Simulation summary

| Compound | Symmetry | Functional | Result |
|---|---|---|---|
| niobium trisulphide-I | P-1 | r2SCAN+rVV10 | volume 19.2 Å³ per atom |
| CsVOF3 | Pbam | r²SCAN | theoretical density 4.14 g/cm^3; energy above the lowest-energy combination of other phases 0 meV per atom; cohesion energy 4.90 eV per atom |